r²SCAN+rVV10 with HSE06 band edges run on cubic sodium fluoride (100) deposited on cubic thallium hexachloroplatinate (100) finished: band offset VBM(NaF) − VBM(Tl2PtCl6) = -1.42 eV, band offset CBM(NaF) − CBM(Tl2PtCl6) = 4.86 eV
r²SCAN+rVV10 with HSE06 band edges run on R3m InSe(0001) on R-3c Al2O3(0001) finished: band offset VBM(InSe) − VBM(Al2O3) = 1.60 eV, band offset CBM(InSe) − CBM(Al2O3) = -5.47 eV